Simulation summary

gaseous P2H4 (name: diphosphane) was studied in binary-encounter-Bethe (BEB) theory on G0W0 levels//ωB97X-D3(BJ) (remark: not checked against measurements), where its position of the maximum in the electron ionisation cross-section equals 58 eV.

Within binary-encounter-Bethe (BEB) theory on G0W0 levels//ωB97X-D3(BJ), gaseous InMe2(OiPr) (name: isopropoxodimethylindium) (remark: not checked against measurements) is found to have a position of the maximum in the electron ionisation cross-section of 76 eV.